Simulation summary

Calculations on SrMgNi2Si2 in P-3m1 with PBEsol yield an electronic density of states near the Fermi level (within about 0.2 eV) of 0.461 states/eV per atom.
With LAK, we obtain for the Mo-Ru-Al compound MoRu4Al3 in #123 an electronic density of states near the Fermi level (within about 0.2 eV) of 0.336 states/eV per atom.
With AM05, we obtain for La2Zn5Al3 in P-4m2 (at 3 GPa) (remark: doubtful) an electronic density of states near the Fermi level (within about 0.2 eV) of 0.386 states/eV per atom.
Calculations on tetragonal rutile VO2 ([110], [001] shear strain component = +3.6%) with PBEsol yield an electronic density of states near the Fermi level (within about 0.2 eV) of 0.508 states/eV per atom, a spin polarisation near the Fermi level of 82.75 %, a max. atomic spin moment ms of 1.020 Bohr magnetons, an energy relative to the unstrained structure of 5.253 meV per atom and a shearing stress (τ) of 4.814 GPa.
With LDA, we obtain for PtCo2NiGe4 (platinum cobalt nickel germanide) in #6 an electronic density of states near the Fermi level (within about 0.2 eV) of 0.322 states/eV per atom.
Calculations on the Nb-Pd compound NbPd2 in #71 (under uniaxial strain of +2% in the [100] direction) with r2SCAN yield an electronic density of states near the Fermi level (within about 0.2 eV) of 0.594 states/eV per atom, a Fermi velocity averaged over the Fermi surface of 5.329 10⁵ m/s, an energy relative to the unstrained structure of 2.950 meV per atom and a stress along the uniaxial loading direction (positive for tension) of 2.704 GPa.
In the lab, NpSb (Fm-3m) shows an ordered moment of 2.5 μB (for Np, 4.2 K). Calculations on NpSb in P4/mmm with WC yield an electronic density of states near the Fermi level (within about 0.2 eV) of 3.030 states/eV per atom, a Fermi velocity averaged over the Fermi surface of 1.231 10⁵ m/s, a spin polarisation near the Fermi level of 84.69 % and a max. atomic spin moment ms of 3.916 Bohr magnetons.
Calculations on PdLi4 in Immm with r2SCAN+SOC yield an electronic density of states near the Fermi level (within about 0.2 eV) of 0.310 states/eV per atom.
With WC, we obtain for CsCrS2 in Immm an electronic density of states near the Fermi level (within about 0.2 eV) of 0.556 states/eV per atom, a spin polarisation near the Fermi level of 99.06 % and a max. atomic spin moment ms of 2.938 Bohr magnetons.
Calculations on Nb2AlN in P63/mmc (-2.4% biaxial strain in the (10-10) plane) with PBEsol+D3(BJ)-ATM yield an electronic density of states near the Fermi level (within about 0.2 eV) of 0.290 states/eV per atom.
Calculations on HfV2C2 in R-3m with PBEsol yield an electronic density of states near the Fermi level (within about 0.2 eV) of 0.435 states/eV per atom.
Calculations on the Y-Sn compound YSn2 in #191 with SCAN yield an electronic density of states near the Fermi level (within about 0.2 eV) of 0.666 states/eV per atom and a Fermi velocity averaged over the Fermi surface of 6.312 10⁵ m/s.
Calculations on BaNbP2 (barium niobium phosphide) in #166 with HSE06 yield an electronic density of states near the Fermi level (within about 0.2 eV) of 0.528 states/eV per atom and a Fermi velocity averaged over the Fermi surface of 4.442 10⁵ m/s.
With HLE17, we obtain for TiVPd4 in C2/m an electronic density of states near the Fermi level (within about 0.2 eV) of 0.983 states/eV per atom.
With PBEsol, we obtain for Zr2NbGe2 (zirconium niobium germanide) in #127 an electronic density of states near the Fermi level (within about 0.2 eV) of 0.492 states/eV per atom, a GH of 100.1 GPa, a Hill Young's modulus EH of 247.0 GPa, a stiffness matrix element C11 of 292.8 GPa, a stiffness matrix element C12 of 96.87 GPa and a stiffness matrix element C13 of 96.47 GPa.
Calculations on the Au-Cu compound AuCu in #221 (+2.4% (001) biaxial strain, out-of-plane dimension fixed) with HSE06 yield an electronic density of states near the Fermi level (within about 0.2 eV) of 0.237 states/eV per atom and a Fermi velocity averaged over the Fermi surface of 15.12 10⁵ m/s.
With r2SCAN, we obtain for BaZnSb2 (barium zinc antimonide) in #139 an electronic density of states near the Fermi level (within about 0.2 eV) of 0.141 states/eV per atom.
With revTPSS, we obtain for Sb3Ga2N5 in #119 an electronic density of states near the Fermi level (within about 0.2 eV) of 0.224 states/eV per atom.
With TASK, we obtain for NiAuPd3Al in P-6m2 (remark: doubtful) an electronic density of states near the Fermi level (within about 0.2 eV) of 0.350 states/eV per atom.
With PBEsol, we obtain for the Zr-Co-Al-Sn compound Zr4Co4AlSn in #12 an electronic density of states near the Fermi level (within about 0.2 eV) of 1.065 states/eV per atom.
With r2SCAN, we obtain for Hf5Zn in P4/mmm an electronic density of states near the Fermi level (within about 0.2 eV) of 1.045 states/eV per atom, a GH of 53.66 GPa, a Hill Young's modulus EH of 138.4 GPa, a stiffness matrix element C11 of 187.0 GPa, a stiffness matrix element C12 of 52.27 GPa and a stiffness matrix element C13 of 93.26 GPa.
Calculations on Ge7Si2C in #160 (under 6 GPa pressure) with PBEsol yield an electronic density of states near the Fermi level (within about 0.2 eV) of 0.112 states/eV per atom.
With OFR2, we obtain for Ga2AlNAs2 in P-3m1 (on the lattice of In2AlNAs2) an electronic density of states near the Fermi level (within about 0.2 eV) of 0.414 states/eV per atom.
Calculations on Pt2HfGe2 (platinum hafnium germanide) in #139 with LDA yield an electronic density of states near the Fermi level (within about 0.2 eV) of 0.458 states/eV per atom.
With HSE06, we obtain for the Cu-Ir compound Cu5Ir in #38 an electronic density of states near the Fermi level (within about 0.2 eV) of 0.356 states/eV per atom.
With LDA, we obtain for PdTe2 (palladium telluride) in #164 (+3% (10-10) biaxial strain, out-of-plane dimension fixed) an electronic density of states near the Fermi level (within about 0.2 eV) of 0.482 states/eV per atom, a Fermi velocity averaged over the Fermi surface of 6.135 10⁵ m/s, an energy relative to the unstrained structure of 18.91 meV per atom and a mean in-plane stress σ∥ (positive = tensile) of 3.930 GPa.
With r2SCAN, we obtain for In3S4 (indium sulfide) in #65 an electronic density of states near the Fermi level (within about 0.2 eV) of 0.133 states/eV per atom.
With v2-sregTM, we obtain for Fe3Cd in Pm-3n an electronic density of states near the Fermi level (within about 0.2 eV) of 0.973 states/eV per atom, a spin polarisation near the Fermi level of -65.59 % and a max. atomic spin moment ms of 2.672 Bohr magnetons.
With PBEsol, we obtain for the Gd-Pd-Al compound GdPdAl in #189 an electronic density of states near the Fermi level (within about 0.2 eV) of 0.754 states/eV per atom, a spin polarisation near the Fermi level of -3.72 %, a GH of 33.34 GPa, a Hill Young's modulus EH of 89.95 GPa, a stiffness matrix element C11 of 132.1 GPa and a stiffness matrix element C12 of 65.73 GPa.
Calculations on Sn2MoS2Se4 in P3m1 with r2SCAN+rVV10 yield an electronic density of states near the Fermi level (within about 0.2 eV) of 0.269 states/eV per atom.
With r2SCAN, we obtain for alpha-CTa2 (under 7.5 GPa pressure) an electronic density of states near the Fermi level (within about 0.2 eV) of 0.219 states/eV per atom and a Fermi velocity averaged over the Fermi surface of 5.045 10⁵ m/s.
With r2SCAN, we obtain for the Ru-Ni-Co-Cu compound Ru2Ni4CoCu in #21 (using the Ru2Ir4CoCu cell parameters) an electronic density of states near the Fermi level (within about 0.2 eV) of 0.934 states/eV per atom, a spin polarisation near the Fermi level of -54.91 % and a max. atomic spin moment ms of 2.073 Bohr magnetons.